Computed values

[PBEsol ΔSCF on r2SCAN+rVV10 geometries] Ir(111) surface with a 1/4 ML (2×2) oxygen overlayer in fcc hollow sites, surface Ir atom (bonded to 9 Ir, and to I of the adsorbate; 1.2 Å below the adsorbate-free surface's top heavy atom; one of 3 alike) beside intact adsorbed TiI4, surface coverage 0.98 nm⁻² (remark: its lab check passed, but had no case like this; at best metastable, as a reacted form is lower; a bond of the surface opens): core-level Ir 4f7/2 binding energy (from the Fermi level, calibrated to one measured line) = 60.29 eV, core-level Ir 4f7/2 binding-energy shift (relative to the substrate's own line) = -0.51 eV